Q: What does PBEsol give for LaIn<sub>3</sub> (Pm-3m)?
A: The density of electronic states g(E) within roughly 0.2 eV on either side of the Fermi level is 0.527 states/eV per atom, the orientationally averaged unscreened plasma frequency is 5.823 eV and the ⟨ρλ⟩ (orientational average) is 11.75 10⁻¹⁶ Ω m².

Q: What does PBEsol give for L12 ScAl<sub>3</sub> (Pm-3m)?
A: The density of electronic states g(E) within roughly 0.2 eV on either side of the Fermi level is 0.316 states/eV per atom, the orientationally averaged unscreened plasma frequency is 5.751 eV and the ⟨ρλ⟩ (orientational average) is 13.14 10⁻¹⁶ Ω m².

Task: estimate the PBE result for Al<sub>3</sub>Ag (P4/mmm) (at the lattice parameters of Ru<sub>3</sub>Ag) (remark: doubtful).
Answer: density of electronic states g(E) within roughly 0.2 eV on either side of the Fermi level 0.296 states/eV per atom and mean magnitude of the group velocity on the Fermi surface 9.577 10⁵ m/s

As measured, unstrained RuO2 (P42/mnm) has a plasma energy of 5.22 eV (Drude term of Drude-Lorentz fit, bulk).
Task: estimate the PBEsol result for RuO<sub>2</sub> (P4<sub>2</sub>/mnm) (ε = +2.25% along [110], all other strain components zero).
Answer: density of electronic states g(E) within roughly 0.2 eV on either side of the Fermi level 0.603 states/eV per atom, orientationally averaged unscreened plasma frequency 3.586 eV, ⟨ρλ⟩ (orientational average) 11.69 10⁻¹⁶ Ω m², strain-induced change in total energy 8.146 meV per atom and axial stress under uniaxial loading (tensile positive) 10.88 GPa